{"formula": "TiRuPtAl intermetallic", "sg": "P4mm", "case": "(110) facet, 11.1 Å thick film", "xc": "r2SCAN+D3(BJ)", "DOS within ~0.2 eV of EF [states/eV per atom]": 0.358}
{"formula": "Ta4FeRh intermetallic", "sg": "P4/mcc", "case": "(101) facet, 3.9 Å thick film", "xc": "DFT-HSE06", "DOS within ~0.2 eV of EF [states/eV per atom]": 0.568}
{"formula": "Pd2Te2SeS", "sg": "P3m1", "case": "sheet, 1 layer", "xc": "DFT-r2SCAN", "DOS within ~0.2 eV of EF [states/eV per atom]": 0.355}
{"formula": "BaPdAg2In4 intermetallic", "sg": "R-3m", "xc": "DFT-HSE06", "remark": "doubtful", "DOS within ~0.2 eV of EF [states/eV per atom]": 0.335}